Calculated properties

[PBEsol] indium gallium aluminum selenide (InGa2AlSe6) in C2/c, No. 15, (110) slab, film 8.4 angstroms in thickness: E_vac − E_CBM = 4.60 eV
[HSE06] tantalum zinc nitride (Ta3Zn2N) in P4132, No. 213, Se atom occupying a N lattice site, site fraction 1/4 (remark: doubtful: it includes the strain energy of another functional's geometry): ΔE_sub = 4.13 eV